formula; case; method; remark; O 1s BE shift (initial state only) vs. mean O BE of the defect-free film [eV]; O 1s BE shift (initial state only, same atom, defective minus pristine) [eV]
a-InGaZnO4 at a low density of 5.24 g/cm³; "O atom (bonded to 1 In and 3 Zn; 3.10 Å from the defect) at an O vacancy holding one H (charge -1; as H on metal; the missing O was bonded to 1 Ga and 2 Zn; nearest metals Zn at 1.6 Å, Ga at 1.7 Å, Zn at 2.1 Å, Zn at 2.8 Å and Zn at 3.7 Å)"; DFT (r2SCAN); "not checked against measurements; a learned potential made the glass; it may ionize in a larger cell; metals trap two of the electrons, and in HSE06 such forms are almost never as stable as charge +1; without the cell's charged background, about 0.2 eV higher per unit of positive charge; with the core hole its sign may differ"; -0.24; -0.16